PBE0-D3(BJ)//ωB97X-D3(BJ) run on the reactant complex of the gas-phase reaction Mo(CO)5 + Si(NH2)4 → MoH(NHSi(NH2)3)(CO)5, singlet; second reactant: a molecular model of an amino group; surface modeled: silicon nitride (remark: not checked against measurements) finished: H(298 K) − ΣH(free reactants, 298 K) = -129.8 kJ mol⁻¹
r²SCAN-D4//ωB97X-D3(BJ) run on the gas-phase dissociative electron attachment e⁻ + Ta(NtBu)(NEtMe)2 → Ta(NtBu)(NEtMe)⁻ + NEtMe (remark: not checked against measurements) finished: minimum energy thermochemically required for the reaction at 0 K = 3.27 eV
HISS run on O_i near the a-HfO2/a-InGaZn4O7 interface, 1.2 Å into the amorphous HfO2 from interface 1, bonded to 2 O at charge +2, bonded to 2 Hf + 1 Zn at charge -2 (remark: one site in one model; a metastable level in HSE06; includes a wider rearrangement of the stack; the defect moves or rebonds away from this site; the same calculation in HSE06 missed its lab check) finished: thermodynamic charge-state transition energy (-1/-2) measured from the valence band top of amorphous InGaZn4O7 = 2.20 eV
r²SCAN+rVV10 run on Si(100)-(2×1), with one Cl on each dimer atom, etch step (*Si)2(*SiCl)SiCl + CF2(g) → (*Si)2SiCl-CF2-*SiCl (CF2 inserting into the Si-Si dimer bond), 1.18 nm² cell finished: length of the new Si-C bond in the product (shorter of two) = 1.92 Å, length of the new Si-C bond in the product (longer of two) = 1.92 Å